{"compound": "polar orthorhombic (Pca21) ZrO2 with La on 3.12% of the cation sites, Y on 3.12% of the cation sites and compensating vacancies on 1.56% of the O sites", "system": "stress-free, one quasi-random Zr30LaYO63 cell, single domain, axis 1 the long one and 3 along the polarization as counted from fluorite", "method": "DFT-LDA", "remark": "not checked against measurements", "d33 [pm/V]": -4.0, "d31 [pm/V]": 0.2, "d32 [pm/V]": -3.8, "d15 [pm/V]": -1.6, "d24 [pm/V]": 8.9, "d33,f (clamped film, along c) [pm/V]": -5.25}
{"compound": "AlH(MeCp) adsorbed on Al/Sc-terminated Al3Sc(111)", "method": "r2SCAN+rVV10//rev-vdW-DF2", "remark": "the same calculation in rev-vdW-DF2 missed its lab check", "E_form (ref. Al(s), CH4(g), H2(g)) [eV]": 5.82}